First-principles data

La2Mg3Zn3 (R3m)
functional: DFT-HSE06
theoretical band gap: 0.00 eV

IrLaSn3(100) surface (I4mm), 4.8 Å thick film
functional: DFT-PBEsol
theoretical band gap: 0.00 eV

AgCdCuGeSe4 (C2)
functional: DFT-PBEsol
theoretical band gap: 0.00 eV

Ti3Ni2 (P4/mmm)
functional: HSEsol
theoretical band gap: 0.00 eV